{"formula": "the reaction AlH2(N(CH3)2)* → AlH2* + N(CH3)2* on Al/Cu-terminated η2-CuAl(001) (axes b < c < a)", "xc": "rev-vdW-DF2", "remark": "this method missed its lab check", "ETS − EIS, with the adsorbed reactant as initial state [eV]": 1.07, "apparent activation energy relative to the gas-phase reactant [eV]": -1.52}
{"formula": "reaction CH2C(CH2)NC* → CH2CCH2* + CN* on Ni-terminated δ-Ni2Si(100) (axes b < a < c) precovered with 8.6 SiCl per nm²", "case": "A = 1.05 nm²", "xc": "optB88-vdW//rev-vdW-DF2", "remark": "the same calculation in rev-vdW-DF2 missed its lab check on clean surfaces' barriers; the layer has a lower arrangement that the search missed; the layer rearranges into a higher form than its reference, and a lower one may exist", "ETS − EIS, with the adsorbed reactant as initial state [eV]": 1.54}
{"formula": "the reaction HCOOH* → COOH* + H* on Ru(0001) precovered with 1.3 dmpd per nm²", "case": "1.59 nm² cell, dmpd: 2,4-dimethylpentadienyl", "xc": "rev-vdW-DF2", "remark": "this method missed its lab check on clean surfaces' barriers; the saddle has no imaginary mode on a rigid slab", "ETS − EIS, with the adsorbed reactant as initial state [eV]": 0.26, "Ea of the reverse step, with the products adsorbed apart as the reference [eV]": 1.04}
{"formula": "*IrCl(CO)3 → *Ir(CO)3 + *Cl on CO*-precovered Ir(111), 5.8 CO* nm⁻²", "case": "A = 1.03 nm²", "xc": "optB88-vdW//rev-vdW-DF2", "remark": "the same calculation in rev-vdW-DF2 missed its lab check on clean surfaces' barriers; the layer rearranges into a higher form than its reference, and a lower one may exist", "ETS − EIS, with the adsorbed reactant as initial state [eV]": 0.17, "apparent activation energy relative to the gas-phase reactant [eV]": -2.22, "transition-state destabilization relative to the clean surface, both energies referenced to the gas (positive = less stable) [eV]": 0.86}
{"formula": "surface reaction Mo(C6H6)(CO)3(ads) → Mo(C6H6)(CO)2(ads) + CO(ads) on C6H6-covered Mo(110) (1.7 C6H6 per nm²)", "case": "A = 1.75 nm²", "xc": "r²SCAN+rVV10//rev-vdW-DF2", "remark": "the same calculation in rev-vdW-DF2 missed its lab check on clean surfaces' barriers; the barrier may be too high, as the path starts above the reactants' lowest state", "ETS − EIS, with the adsorbed reactant as initial state [eV]": 0.72, "apparent activation energy relative to the gas-phase reactant [eV]": -5.25}
{"formula": "reaction SiH2I2* → SiH2I* + I* on Si-terminated IrSi(011) (axes b < a < c) precovered with 4.4 PF3 per nm²", "case": "A = 1.57 nm²", "xc": "r²SCAN+rVV10//rev-vdW-DF2", "remark": "the same calculation in rev-vdW-DF2 missed its lab check on clean surfaces' barriers", "ETS − EIS, with the adsorbed reactant as initial state [eV]": 1.16, "apparent activation energy relative to the gas-phase reactant [eV]": 0.74}
{"formula": "elementary step SiHCl3* → SiHCl2* + Cl* on CoSi2(111) (Si termination) with 1,4-diisopropyl-1,4-diazabutadiene pre-adsorbed at 0.7 per nm²", "case": "1.49 nm² cell, iPr-dad: 1,4-diisopropyl-1,4-diazabutadiene", "xc": "rev-vdW-DF2", "remark": "this method missed its lab check on clean surfaces' barriers", "ETS − EIS, with the adsorbed reactant as initial state [eV]": 0.67, "Ea of the reverse step, with the products adsorbed apart as the reference [eV]": 1.62, "apparent activation energy relative to the gas-phase reactant [eV]": 0.16}
{"formula": "the reaction Mo(NH3)P* → MoP* + NH3* on Mo/N-terminated β-Mo2N(001)", "xc": "r²SCAN+rVV10//rev-vdW-DF2", "remark": "the same calculation in rev-vdW-DF2 missed its lab check", "ETS − EIS, with the adsorbed reactant as initial state [eV]": 0.85}
{"formula": "reaction Ru(dmbd)(CO)3* → Ru(dmbd)(CO)2* + CO* on Al-terminated RuAl(100) precovered with 6.2 CH3 per nm²", "case": "1.61 nm² cell, dmbd: 2,3-dimethylbutadiene", "xc": "rev-vdW-DF2", "remark": "this method missed its lab check on clean surfaces' barriers; the barrier may be too high, as the path starts above the reactants' lowest state; a lower path may have been missed; DFT didn't follow the whole path", "ETS − EIS, with the adsorbed reactant as initial state [eV]": 1.28, "apparent activation energy relative to the gas-phase reactant [eV]": 0.64}
{"formula": "surface reaction BH3_ads → BH2_ads + H_ads on single-crystal Pt(111)", "xc": "r²SCAN+rVV10//rev-vdW-DF2", "remark": "the same calculation in rev-vdW-DF2 missed its lab check; the saddle is mainly another motion than the bond's breaking; further bonds break past the saddle", "ETS − EIS, with the adsorbed reactant as initial state [eV]": 0.03, "apparent activation energy relative to the gas-phase reactant [eV]": -2.79}
{"formula": "(CH3)3CNH2* dissociation into CH3C(CH3)CH3* and NH2* on the Hf/N-terminated HfN(100) surface", "xc": "RPBE//rev-vdW-DF2", "ETS − EIS, with the adsorbed reactant as initial state [eV]": 1.32, "apparent activation energy relative to the gas-phase reactant [eV]": 1.03}
{"formula": "reaction Ni(iPr-dad)* → Ni* + iPr-dad* on Ni/Si-terminated NiSi(111)", "case": "iPr-dad: 1,4-diisopropyl-1,4-diazabutadiene", "xc": "r²SCAN+rVV10//rev-vdW-DF2", "remark": "the same calculation in rev-vdW-DF2 missed its lab check; the saddle has no imaginary mode on a rigid slab", "ETS − EIS, with the adsorbed reactant as initial state [eV]": 0.99}
{"formula": "elementary step CH2CH* → C2H2* + H* on the Si-terminated (210) surface of HfSi (cell with b < c < a)", "xc": "r²SCAN+rVV10//rev-vdW-DF2", "remark": "the same calculation in rev-vdW-DF2 missed its lab check", "ETS − EIS, with the adsorbed reactant as initial state [eV]": 1.06}
{"formula": "H transfer to the surface (Si3H8* → SiH3SiH2SiH2* + H*) on the Si-terminated TaSi2(10-12) slab with a preadsorbed F layer of 15.7 atoms nm⁻²", "case": "A = 1.53 nm²", "xc": "rev-vdW-DF2", "remark": "this method missed its lab check on clean surfaces' barriers; the surface itself rearranges; the layer rearranges into a lower form than its reference; an adsorbed state may be short-lived; it may split as it lands; the layer has a lower arrangement that the search missed; counts from the reactant's rearranged layer; the search may have missed a lower arrangement of the layer; may include a further rebuilding of the surface", "ETS − EIS, with the adsorbed reactant as initial state [eV]": 0.85}
{"formula": "Ta(NH3)Br5(ads) → TaBr5(ads) + NH3(ads) on ε-TaN(10-11) (N termination)", "xc": "optB88-vdW//rev-vdW-DF2", "remark": "the same calculation in rev-vdW-DF2 missed its lab check; the path may rise further; only an estimate, as no saddle converged; a reactant or product has no intact minimum; further bonds break past the saddle", "ETS − EIS, with the adsorbed reactant as initial state [eV]": 0.20}
{"formula": "reaction Mo((CH3)3CN)2(N(CH3)2)2* → Mo(CH3C(CH2)(CH3)N)((CH3)3CN)(N(CH3)2)2* + H* on Mo/Si-terminated tetragonal MoSi2(110)", "xc": "RPBE//rev-vdW-DF2", "remark": "the reactant is unbound in this method, so this means little", "ETS − EIS, with the adsorbed reactant as initial state [eV]": 1.04}
{"formula": "bond cleavage in CH3CH2OH* to yield CH3CH2O* and H* on Rh(111) with an acetylacetonate adlayer of 1.9 ligands nm⁻²", "case": "1.57 nm² cell, acac: acetylacetonate", "xc": "r²SCAN+rVV10//rev-vdW-DF2", "remark": "the same calculation in rev-vdW-DF2 missed its lab check on clean surfaces' barriers; the barrier may be too high, as the path starts above the reactants' lowest state; the slab's lower magnetic state isn't used", "ETS − EIS, with the adsorbed reactant as initial state [eV]": 1.05, "Ea of the reverse step, with the products adsorbed apart as the reference [eV]": 0.99}
{"formula": "reaction AlCpI2* → AlI2* + (Cp)* on Al-terminated NiAl(100)", "xc": "RPBE//rev-vdW-DF2", "remark": "an adsorbate's ring lies on the surface, and has nearly left its metal", "ETS − EIS, with the adsorbed reactant as initial state [eV]": 0.00}
{"formula": "cleavage of CCCHCCF2* into CCCHCCF* and F* on the Al/Cu-terminated (101) surface of θ-phase CuAl2", "xc": "rev-vdW-DF2", "remark": "this method missed its lab check; the saddle has no imaginary mode on a rigid slab", "ETS − EIS, with the adsorbed reactant as initial state [eV]": 0.57}
{"formula": "the reaction Ni(acac)2* → Ni(acac)* + acac* on Al-terminated Ni2Al3(10-11)", "case": "acac: acetylacetonate", "xc": "r²SCAN+rVV10//rev-vdW-DF2", "remark": "the same calculation in rev-vdW-DF2 missed its lab check", "ETS − EIS, with the adsorbed reactant as initial state [eV]": 0.28, "apparent activation energy relative to the gas-phase reactant [eV]": -5.43}
{"formula": "Si2Cl6* → SiCl2SiCl3* + Cl* on the Si-terminated Mo3Si(110) surface with 3.0 CO/nm² preadsorbed", "case": "A = 1.35 nm²", "xc": "rev-vdW-DF2", "remark": "this method missed its lab check on clean surfaces' barriers; DFT didn't follow the whole path", "ETS − EIS, with the adsorbed reactant as initial state [eV]": 0.06}
{"formula": "reaction Si3H8* → SiH3SiH2* + SiH3* on the Co/Si termination of CoSi(100) precovered by acac at 2.6 per nm²", "case": "1.56 nm² cell, acac: acetylacetonate", "xc": "RPBE//rev-vdW-DF2", "remark": "an adsorbate has partly split; it may split as it lands", "ETS − EIS, with the adsorbed reactant as initial state [eV]": 1.11}
{"formula": "reaction AlH2F* → AlH2* + F* on Al-terminated D023-ZrAl3(110)", "xc": "rev-vdW-DF2", "remark": "this method missed its lab check", "ETS − EIS, with the adsorbed reactant as initial state [eV]": 0.51, "apparent activation energy relative to the gas-phase reactant [eV]": -1.53}
{"formula": "reaction Ti(CH3)Cl3* → TiCl3* + CH3* on Si-terminated C54-TiSi2(111) precovered with 8.8 CH3 per nm²", "case": "A = 1.36 nm²", "xc": "r²SCAN+rVV10//rev-vdW-DF2", "remark": "the same calculation in rev-vdW-DF2 missed its lab check on clean surfaces' barriers; the surface itself rearranges; an adsorbed state may be short-lived; it may split as it lands; the layer rearranges into a higher form than its reference, and a lower one may exist; may include a further rebuilding of the surface; only an estimate, as no saddle converged", "ETS − EIS, with the adsorbed reactant as initial state [eV]": 2.14}
{"formula": "reaction SiHCl3* → SiHCl2* + Cl* on Si-terminated PtSi(011) (axes b < a < c) precovered with 3.8 CH3 per nm²", "case": "A = 1.58 nm²", "xc": "rev-vdW-DF2", "remark": "this method missed its lab check on clean surfaces' barriers; the saddle is mainly another motion than the bond's breaking", "ETS − EIS, with the adsorbed reactant as initial state [eV]": 0.51, "Ea of the reverse step, with the products adsorbed apart as the reference [eV]": 1.91, "apparent activation energy relative to the gas-phase reactant [eV]": 0.04}